DFT results

We ran r2SCAN+U on K2FeIrO6 in Fm-3m and found that its 2p-projected electron count per O site in the occupied bands is 4.9 and its centroid of the occupied O 2p PDOS (E_F = 0) is -2.97 eV.
We ran r2SCAN on Nb2Se2S in P21/m and found that its 4d-projected electron count per Nb site in the occupied bands is 4.2, its centroid of the occupied Nb 4d PDOS (E_F = 0) is -2.95 eV, its 4p-projected electron count per Se site in the occupied bands is 4.4, its centroid of the occupied Se 4p PDOS (E_F = 0) is -3.77 eV, its 3p-projected electron count per S site in the occupied bands is 4.4 and its centroid of the occupied S 3p PDOS (E_F = 0) is -4.42 eV.
We ran r2SCAN on Cr5FeRh6 in Immm and found that its 3d-projected electron count per Cr site in the occupied bands is 4.9, its centroid of the occupied Cr 3d PDOS (E_F = 0) is -1.99 eV, its 3d-projected electron count per Fe site in the occupied bands is 6.5, its centroid of the occupied Fe 3d PDOS (E_F = 0) is -3.58 eV, its 4d-projected electron count per Rh site in the occupied bands is 8.3 and its centroid of the occupied Rh 4d PDOS (E_F = 0) is -2.85 eV.
We ran r2SCAN on TiCrSb in Pnma and found that its 3d-projected electron count per Ti site in the occupied bands is 3.0, its centroid of the occupied Ti 3d PDOS (E_F = 0) is -1.72 eV, its 3d-projected electron count per Cr site in the occupied bands is 5.1, its centroid of the occupied Cr 3d PDOS (E_F = 0) is -2.20 eV, its 5s-projected electron count per Sb site in the occupied bands is 1.5 and its centroid of the occupied Sb 5s PDOS (E_F = 0) is -10.77 eV.
We ran r2SCAN on KBa2IrO4 in I4/mmm and found that its 3p-projected electron count per K site in the occupied bands is 5.9, its band center ε_3p − E_VBM of occupied K states is -13.93 eV, its 5p-projected electron count per Ba site in the occupied bands is 5.9, its band center ε_5p − E_VBM of occupied Ba states is -12.77 eV, its 5d-projected electron count per Ir site in the occupied bands is 6.9 and its band center ε_5d − E_VBM of occupied Ir states is -3.32 eV.
When Mg2Pd9Bi in P4/mmm is calculated with r2SCAN, the 4d-projected electron count per Pd site in the occupied bands is 9.4, the centroid of the occupied Pd 4d PDOS (E_F = 0) is -2.54 eV, the 6s-projected electron count per Bi site in the occupied bands is 1.8, the centroid of the occupied Bi 6s PDOS (E_F = 0) is -11.00 eV, the 6p-projected electron count per Bi site in the occupied bands is 2.9 and the centroid of the occupied Bi 6p PDOS (E_F = 0) is -4.54 eV.
We ran r2SCAN on ZnSc2S4 in Pnma and found that its 3d-projected electron count per Zn site in the occupied bands is 10, its band center ε_3d − E_VBM of occupied Zn states is -6.25 eV, its 3d-projected electron count per Sc site in the occupied bands is 1.5, its 3p-projected electron count per S site in the occupied bands is 4.9 and its band center ε_3p − E_VBM of occupied S states is -2.26 eV.
When AgBiS2 in R-3m is calculated with r2SCAN, the 4d-projected electron count per Ag site in the occupied bands is 9.9, the band center ε_4d − E_VBM of occupied Ag states is -3.37 eV, the 6s-projected electron count per Bi site in the occupied bands is 2.0, the band center ε_6s − E_VBM of occupied Bi states is -10.53 eV, the 6p-projected electron count per Bi site in the occupied bands is 2.2 and the 3p-projected electron count per S site in the occupied bands is 4.8.